At the r²SCAN level, Sc4V3FeO12 (No. 2) shows a mean distance from Fe to its 6 nearest neighbours of 2.025 Å.
According to r²SCAN, HfZr2Fe4Co5 (No. 1) has a mean distance from Fe to its 6 nearest neighbours of 2.437 Å.
According to r²SCAN, Sc4VFe3O12 (P-1) has a mean distance from Fe to its 6 nearest neighbours of 2.027 Å.